monoclinic beryllium phosphide (BeP$_2$) (P2$_1$/c, monoclinic), (100) slab, 7.9 Å film; TASK; ionization energy: 5.19 eV
Li2SnO3 (Cmc21), (100) surface, 15.1 Å film; PBEsol; ionization energy: 6.20 eV